Task: estimate the DFT (r2SCAN) result for ZrPd2Zn (Pmmn).
Answer: magnetic moment 0.00 μ_B/atom

Task: estimate the r²SCAN+U result for NiMnAl2O6 (R3).
Answer: magnetic moment 0.10 μ_B/atom

Q: What does r²SCAN+rVV10 give for Si2B11O10S7 (P3)?
A: The magnetic moment is 0.00 μ_B/atom.

Q: What does DFT (r2SCAN) give for LiGdSiTe4 (Pnma) (remark: the magnetic order is undecided)?
A: The magnetic moment is 0.00 μ_B/atom.

Task: estimate the r²SCAN+rVV10 result for ScSCl (Pmmn).
Answer: magnetic moment 0.00 μ_B/atom

Q: What does DFT (r2SCAN) give for CaEuAuN (Cmcm)?
A: The magnetic moment is 0.00 μ_B/atom.

Q: What does r²SCAN+U give for Na4Fe5O10 (P-1) (remark: the magnetic order is undecided)?
A: The magnetic moment is 0.21 μ_B/atom.

Q: What does DFT-PBE give for Tb2PdAl3 (Pmna) (remark: 4f moments left out)?
A: The magnetic moment is 0.00 μ_B/atom.

Task: estimate the DFT-PBE result for CuZnPS4 (I-4).
Answer: magnetic moment 0.00 μ_B/atom

Task: estimate the r²SCAN+rVV10 result for KVMoO6 (Cm).
Answer: magnetic moment 0.00 μ_B/atom

Task: estimate the r²SCAN+U result for ErCrTeO6 (P-31c) (remark: 4f moments left out).
Answer: magnetic moment 0.00 μ_B/atom

Q: What does DFT-PBE give for Cs3VO4 (Pmmn)?
A: The magnetic moment is 0.00 μ_B/atom.

Task: estimate the DFT (r2SCAN) result for Au2CuSn (P63/mmc).
Answer: magnetic moment 0.00 μ_B/atom

Q: What does DFT (r2SCAN) give for Sc3Ru2Ag3Zn4 (P4/mmm)?
A: The magnetic moment is 0.00 μ_B/atom.

Task: estimate the DFT (r2SCAN) result for Mn7Rh3 (Cmmm).
Answer: magnetic moment 0.00 μ_B/atom

Q: What does DFT (r2SCAN) give for Cu5Mn4O8 (C2/m) (remark: the magnetic order is undecided)?
A: The magnetic moment is 0.00 μ_B/atom.